1. MgSF (C2/m): r2SCAN (remark: without LO-TO splitting) highest Γ-point phonon frequency 535 cm^-1
2. tetrataenite (FeNi), sheared by +2.4% between the [001] and [100] axes: EAM (force field) (remark: without LO-TO splitting) highest Γ-point phonon frequency 300 cm^-1
3. Al2InN4Sc (C2/m), (100)-plane biaxial strain: +1.6%, cell clamped out of plane: PBEsol elastic strain energy 8.482 meV/atom, mean in-plane stress σ∥ (positive = tensile) 8.407 GPa
4. ZnHg3Te4 (Amm2): r2SCAN cell volume per atom 35.5 Å3/atom
5. NbTe4W (P2/m): BEEF-vdW density of electronic states g(E) within roughly 0.2 eV on either side of the Fermi level 0.544 states/eV per atom
6. ScIn3GaN5 (R3m), -1.5% biaxial strain in the (0001) plane: r2SCAN cell volume per atom 14.2 Å3/atom
7. SrSnV2O8 (P-3m1), -1.5% biaxial strain in the (11-20) plane: r2SCAN+D3(BJ)-ATM orientationally averaged electronic relative permittivity εr,∞ 3.459, polarization-averaged long-wavelength refractive index 1.860
8. L12 NbRu3, under uniaxial strain of +2% in the [001] direction: r2SCAN lowest optical phonon frequency at Γ (imaginary shown as negative) 129.9 cm^-1